{"compound": "CsLiTeBr₂Cl₄", "space_group": "C2, monoclinic", "method": "DFT-HSE06", "energy of mixing from CsLiTeCl6 and CsLiTeBr6 in the P312 structure [meV/atom]": -1.914}